MS-B86bl gives AlMn₃Cr₂ (P4/mmm) an electronic density of states near the Fermi level (within about 0.2 eV) of 0.464 states/eV per atom.
LDA gives Zn₄CuPt (C2/m) an electronic density of states near the Fermi level (within about 0.2 eV) of 0.302 states/eV per atom.
optB86b-vdW gives HfVTi2N4 (Pmm2) an electronic density of states near the Fermi level (within about 0.2 eV) of 0.560 states/eV per atom.
PBEsol gives CuRuHfSc (F-43m) an electronic density of states near the Fermi level (within about 0.2 eV) of 0.609 states/eV per atom, a mean Fermi velocity ⟨vF⟩ of 4.421 10⁵ m/s, a Hill-averaged shear modulus GH of 51.03 GPa, a polycrystalline Young's modulus (Hill) of 137.7 GPa, an elastic stiffness coefficient c11 of 197.8 GPa and an elastic stiffness coefficient c12 of 129.0 GPa.
r2SCAN gives CuTa₃ (Pm-3n) (on the lattice of Ta3Au) an electronic density of states near the Fermi level (within about 0.2 eV) of 1.450 states/eV per atom.
HSE06 gives CdHfSc₂C (P4/mmm) an electronic density of states near the Fermi level (within about 0.2 eV) of 0.234 states/eV per atom.
LDA gives Ag₃Pt (P4/mmm) an electronic density of states near the Fermi level (within about 0.2 eV) of 0.384 states/eV per atom and a mean Fermi velocity ⟨vF⟩ of 8.073 10⁵ m/s.
vdW-DF-cx predicts that Pt2Mo-type Ni₂Mo has an electronic density of states near the Fermi level (within about 0.2 eV) of 0.722 states/eV per atom and a mean Fermi velocity ⟨vF⟩ of 3.827 10⁵ m/s.